DFT results

- orthorhombic V$_{11}$Ni (Immm): r²SCAN+rVV10 (remark: doubtful: the average over energy may be far from the value at the Fermi level itself, and can even change the other way) electronic DOS in a window of about ±0.4 eV centered on the Fermi energy 1.179 states/eV per atom
- orthorhombic PdPbS (Pca2$_{1}$): PBEsol electronic DOS in a window of about ±0.4 eV centered on the Fermi energy 0.287 states/eV per atom, Voigt–Reuss–Hill shear modulus 34.04 GPa, Hill Young's modulus E$_{H}$ 91.58 GPa, ν$_{H}$ 0.345, polycrystalline longitudinal sound velocity 3.894 km s⁻¹, transverse elastic wave velocity in the polycrystal 1.893 km s⁻¹